DFT (r2SCAN) predicts that CsKLi12S7 (space group P-6) has a calculated density of 2.23 g/cm³, a decomposition energy ΔE$_{d}$ (compound minus competing phases) of 44 meV atom⁻¹ and an atomization energy per atom of 3.40 eV per atom.
DFT (r2SCAN) predicts that LaBe (space group No. 194) has an atomic volume of 23 Å³ per atom.
a calculation of effective masses (r²SCAN on HSE06's structure, without spin-orbit coupling) gives ZrCuSiAs-type LaZnAsO a lowest hole effective mass in any crystal direction of 0.31 m0, a largest principal effective mass of holes of 2.23 m0, an energy separation to the next band at the valence band maximum of 0.00 eV, a minimum interband spacing to the next-higher band over near-edge electron states of 0.67 eV, a smallest energy separation to the next band among states near the valence band maximum of 0.00 eV and an energy separation between the CBM and the opposite-spin conduction band edge of 0.00 eV.
anisotropic Eliashberg theory in PBEsol gives NbO (niobium(II) oxide) (space group No. 221) a superconducting critical temperature T$_{c}$ (anisotropic Migdal–Eliashberg) of 1.9 K. Measurements on it find a superconducting temperature of 1.25 K (NaCl type, highest for the substance).